Computed values

SevenNet-l3i5 (machine-learned potential) gives K3LaF6 (space group C2/m) a K0 of 26 GPa. SCAN+rVV10 gives the (11-20) surface of trigonal strontium platinum tungsten oxide SrPtWO6 (space group P312) (thickness t = 7.9 Å) (remark: doubtful: a missing or small moment may come from starting with too little spin, or none) an ionization energy of 6.00 eV. r2SCAN+rVV10 gives a magnesium atom occupying a lithium lattice site (MgLi) in orthorhombic lithium manganese(III) oxide (space group Fddd) (1/8 substitution) a M_tot per cell of 1 μB and a highest spin magnetic moment among all atomic sites of 4.156 μB. DFT (PBEsol) predicts that the (100) surface of PbFCl-type CeOCl (space group P4/nmm) (6.0 Å film) has an average nearest-neighbor distance ⟨dNN⟩ of 2.493 Å, a film thickness (nucleus to nucleus) of 4.003 Å and a separation of the closest pair of atoms of 2.224 Å.